{"compound": "amorphous HfO₂ with 6.7 OH/nm², functionalized by O-H* + MoOF₄ → O-MoOF₃* + HF", "system": "H2 adsorbed, 1.19 nm² supercell, gas pressure 10 Pa", "method": "transition-state theory on r2SCAN+rVV10", "remark": "not checked against measurements; one patch of a glass that a learned potential made; the precursor's own reaction is doubtful", "log10 of the fractional coverage of physisorbed or chemisorbed intact molecules in equilibrium with the gas at 250 °C, not counting reactions": -7.9}